PBEsol run on YMnAl2 (space group Cmcm) finished: bulk modulus = 83 GPa
PBEsol run on TaRh (space group P21/m) finished: mean atomic volume = 15.5 Å^3/atom
GW (G0W0@r2SCAN) run on TiAuIn (space group F-43m) finished: computed band gap = 0.55 eV
HSE06 run on Ag3SO4F (space group P-43m), at 4 GPa finished: mean atomic volume = 13.6 Å^3/atom